Computed values

zinc-blende gallium monoarsenide, complex formed by an As monovacancy and B at the Ga position (VAs–BGa), charge 0, spin 1/2, about Cs symmetry, nucleus: B with 3 As at 2.06 to 2.07 Å, part of the defect and with the most spin | PBEsol on HSE06 geometries (remark: this charge is never the stable one) | isotropic ¹¹B hyperfine coupling a: 81.6 MHz | axial ¹¹B hyperfine coupling b (A∥ = a + 2b): 24.3 MHz | quadrupole coupling eQVzz/h of ¹¹B: 0.62 MHz | net spin on the atom (in its Voronoi cell): 0.478 electrons